First-principles data

- TaWCN in P3m1: PET-OMat-S (machine-learned potential) V/N 11 Å3/atom
- Nb$_2$TaHfC$_4$ in P$\bar{6}$m2, 2 + 2 superlattice: PBE V/N 14 Å3/atom
- Nb2TiCN2 in Pm: r2SCAN V/N 11 Å3/atom
- Nb$_3$Ta$_3$As$_2$P$_4$ in Imm2, 1 + 1 superlattice: SevenNet-0 (machine-learned potential) V/N 17 Å3/atom